formula, space group, case, method, remark, result
Au5SiSb, P4/mmm, "neutral Sb vacancy, 28-atom cell, from the pure elements", DFT-r2SCAN, doubtful, ΔE_f 0.2 eV
Hf₆RuAl₂, P6̄2m, -, MS-PBEl, -, electronic density of states near the Fermi level (within about 0.4 eV) 0.937 states/eV per atom
TiTaMoIr, F-43m, "(110) surface, 8.9 Å film", r2SCAN+SOC, -, workfunction 4.6 eV
Hf₃FeRh₂(110) slab, P4/mmm, thickness t = 8.8 Å, PET-OMat-S (machine-learned potential), -, surface energy σ 1.6 J/m²
Rb₂NiS₂, Immm, -, DFT-HSE06, -, computed band-gap energy 2.6 eV
Ta₃W₂Mo(010) slab, Cmmm, thickness t = 13.6 Å, DFT-r2SCAN, -, surface energy σ 3.0 J/m²
Y4Ag3Zn, P4/mmm, -, PET-OMat-S (machine-learned potential), -, E_form -0.4 eV per atom
Cs2CdNiF6, Fm-3m, "neutral Cs vacancy, 30-atom cell", DFT-HSE06, not the ground state, total spin magnetic moment of the cell 7 μ_B; highest spin magnetic moment among all atomic sites 2.097 μ_B
MgGa₂Te₄(101) slab, I4̄2m, thickness t = 5.4 Å, DFT-r2SCAN, -, conduction band minimum below the vacuum level 4.1 eV
Cu3AsSe4, I-42m, -, DFT-HSE06, -, electronic density of states near the Fermi level (within about 0.4 eV) 0.117 states/eV per atom
PdSnS, P213, "(001) surface, 12.2 Å film", DFT-HSE06, -, "computed direct gap E_g,dir 0.724 eV"
PtPdTe₃Se, -, 2D form, vdW-DF-C09, -, electronic density of states near the Fermi level (within about 0.4 eV) 0.513 states/eV per atom
ScNi₂Sb, P6₃/mmc, -, EV93, -, computed band-gap energy 0.0 eV
Sr₂CoTaO₆, Fm3̄m, "Ir at the Co position (Ir_{Co}), 1 out of 4", HISS, doubtful, computed maximum bandgap in the neighbourhood of the Fermi energy 0.881 eV
LiCrCoIO6, R3, -, MACE-MPA-0 (machine-learned potential), doubtful: it relaxed to a cell whose proportions differ from the given one's by over 8%, elastic constant C44 20.46 GPa; Γ-point frequency of the computational cell's topmost phonon branch 561.2 cm^-1; ΔE_mix vs. R3 LiCo₂IO₆ and R3 LiCr₂IO₆ 7.429 meV/atom; Poisson's ratio from the Hill-averaged bulk and shear moduli 0.317; longitudinal wave speed c_L in a polycrystal 5.275 km/s; polycrystalline transverse sound velocity 2.731 km/s
Ag7Al, P-1, "neutral Ag vacancy (site 4 of 4), 24-atom cell, Ag-rich", r2SCAN+rVV10, -, ΔE_f 0.9 eV
RbTlI₂(112̄0) slab, R3m, thickness t = 9.8 Å, HISS, -, computed band-gap energy 4.0 eV
SnSb₃, Pmm2, "Bi at the Sb position (Bi_{Sb}) (next to 2 Sb and 4 Sn), 1 out of 24", AM05, doubtful: it includes the strain energy of another functional's geometry, ΔE_sub 0.4 eV
Ba₃InSe₄Br, Fmmm, "Cl at the Br position (Cl_{Br}), 1 out of 4", DFT-r2SCAN, -, computed maximum bandgap in the neighbourhood of the Fermi energy 2.748 eV; computed E_LUMO − E_HOMO 2.748 eV
GeSe2, Fdd2, -, MACE-MPA-0 (machine-learned potential), -, B_0 18 GPa
Ti5Ni7, P-3m1, -, HSE03, -, electronic density of states near the Fermi level (within about 0.4 eV) 0.912 states/eV per atom
Gd₃YO₆, R3̄, "Al at the Y position (Al_{Y}) (site 2 of 2), 1 out of 4", DFT-HSE06, doubtful: it includes the strain energy of another functional's geometry, ΔE_sub 2.6 eV
BaSrPdAg, F4̄3m, "Cd at the Ag position (Cd_{Ag}), 1 out of 8", WC, -, electronic density of states near the Fermi level (within about 0.4 eV) 0.554 states/eV per atom
Mo₂S₂SeTe, -, "Sb at the S position (Sb_{S}) (site 1 of 2) in a sheet, 1 out of 12", DFT-r2SCAN, -, a 3.316 Å; b lattice parameter 5.716 Å; vertical height h between the lowest and highest atoms 3.691 Å; average distance from the dopant site to its 3 nearest neighbors 2.788 Å; relative change in area per atom 0.396 %